DFT results

Crystal, Symmetry, System, Functional, Result
C15 LaPt2, Fd-3m, -, r²SCAN, density of states N(E) averaged over approximately E_F ± 0.2 eV 0.367 states/eV per atom; direction-averaged Drude plasma frequency 3.119 eV; ρ × λ (directional average) 25.25 10⁻¹⁶ Ω m²
bct indium, -, applied [001]–[100] shear of +1.5%, PW91, density of states N(E) averaged over approximately E_F ± 0.2 eV 0.464 states/eV per atom; average v_F 14.28 10⁵ m/s; energy difference ΔE with respect to the unstrained lattice 0.108 meV atom⁻¹; τ 0.083 GPa
Ti, P6/mmm, -, AM05, density of states N(E) averaged over approximately E_F ± 0.2 eV 0.951 states/eV per atom; average v_F 2.317 10⁵ m/s
V, Im-3m, -, r²SCAN, density of states N(E) averaged over approximately E_F ± 0.2 eV 1.726 states/eV per atom; average v_F 4.031 10⁵ m/s